First-principles data

In experiments on B2Sc (P6/mmm), the formation enthalpy is -307 kJ/mol (AlB2 type, solution calorimetry). Within DFT (PBE), AlB2-type B₂Sc (space group #191) is found to have a heat of formation of -0.83 eV/atom.
Within rev-vdW-DF2, AlB2-type B₂Nb is found to have a V/N of 9.3 Å^3/atom.
Within SevenNet-l3i5 (machine-learned potential), MoN₂Ti (space group #187) is found to have a V/N of 10.1 Å^3/atom.
AgRh₂Ru (space group #156) was studied in DFT (PBE), where its heat of formation equals 0.21 eV/atom.
Within DFT (PBEsol), C₂NRuTi₂ (space group #164) is found to have a V/N of 9.6 Å^3/atom.
Ir (+4.5% shear strain between [001] and [110]) was studied in DFT (PBEsol), where its mean nearest-neighbour (NN) spacing equals 2.665 Å, its minimum first-shell distance around Ir equals 2.665 Å and its first-shell Ir bond distance (max.) equals 2.752 Å.
Within SCAN, perovskite KO₃Ta (-1.2% biaxial strain in the (001) plane) (remark: doubtful) is found to have a hole conductivity effective mass (directional harmonic mean) of 1.456 m_0.
Al₂CaGa₂ (space group #164) (on the lattice of CaAl2Si2) was studied in DFT (PBEsol) (remark: doubtful), where its ab-plane unscreened plasma frequency equals 5.525 eV.